According to r²SCAN, Co3Au (P3) has a volume of 12.7 Å³/atom.

According to r2SCAN+rVV10, orthorhombic magnesium silicon arsenide (MgSiAs₂) (Pna2₁) has a net magnetic moment of 0.00 μB/atom.

At the r²SCAN level, orthorhombic NiGe₃ (Cmce) shows a formation energy of 0.06 eV/atom.

According to r2SCAN+U+rVV10, triclinic Nb₂FeO₇ (P1̄) has a volume of 14.4 Å³/atom.